According to strained cells' levels (r²SCAN, without spin-orbit coupling), PaCoGe (Pnma, #62) has a holes' deformation potential of 1.6 eV.

At the r²SCAN+U level, VMo3O11F (P1, #1) shows a volume of 13 Å³/atom.

According to r2SCAN, Ac2MgO4(111) surface (I4/mmm, #139) has a surface energy of 1.0 J/m2.

According to r2SCAN, SrGeN2(100) surface (P2_1/c, #14) has a surface energy of 0.6 J/m2.